DFT results

crystal; space group; theory; τ_e at 2 eV (G₀W₀, PBEsol starting point) [fs]; inelastic mean free path λ for electrons at 2 eV from one-shot GW with a PBEsol starting point [nm]; inelastic mean free path λ for electrons at 5 eV from one-shot GW with a PBEsol starting point [nm]; PBEsol+G0W0 quasiparticle lifetime of holes 2 eV below the Fermi level [fs]; hole IMFP at 2 eV from PBEsol-based G0W0 [nm]; λ_maj/λ_min for 2 eV electrons (G0W0/PBEsol)
Co1 Fe4 Rh1; P3m1; G0W0 from PBEsol; 3.4; 1.2; 1.1; 4.7; 0.7; 25.5